Simulation summary

At the HSE06@PBE level, a free-standing 2D crystal of Bi2Sb2SeSTe4 shows a VBM depth below vacuum of 5.4 eV.

At the DFT-r2SCAN level, the (100) surface of monoclinic AlInGaN3 [C2/m, no. 12] (15.0 Å film) shows a VBM depth below vacuum of 6.7 eV.

At the DFT-PBEsol level, Te substituting for S in a sheet of InS (1 in 18) (remark: doubtful) shows a VBM depth below vacuum of 6.3 eV.

According to HSE06@PBE, the (10-11) surface of ilmenite-type NbLiO3 [R-3, no. 148] (17.3 Å film) has a VBM depth below vacuum of 8.6 eV.

According to LAK, a free-standing 2D crystal of CdI2-type SnSe2 (1 layer) has a VBM depth below vacuum of 6.3 eV.

According to DFT-PBE, the (010) surface of orthorhombic TaSrNO2 [Pmc2_1, no. 26] (5.7 Å film) has a VBM depth below vacuum of 3.6 eV.

According to DFT-PBEsol, the (0001) surface of SrCd2As2 [P-3m1] (22.0 Å film) has a VBM depth below vacuum of 4.2 eV.

According to DFT-HSE06, the (11-20) surface of rhombohedral Al3GaO6 [R-3, no. 148] (4.9 Å film) has a VBM depth below vacuum of 8.5 eV.

At the r²SCAN+D3(BJ) level, a free-standing 2D crystal of 1T-SnSSe (3 layers) (remark: doubtful) shows a VBM depth below vacuum of 6.0 eV.

At the DFT-PBEsol level, the (100) surface of tetragonal AgLaOS [P4/nmm, no. 129] (8.2 Å film) shows a VBM depth below vacuum of 4.0 eV.

According to DFT-PBE, the (001) surface of B1 NaF (6.8 Å film) has a VBM depth below vacuum of 6.8 eV.

At the DFT-HSE06 level, the (100) surface of Al5P4As [I-4] (17.6 Å film) shows a VBM depth below vacuum of 5.5 eV.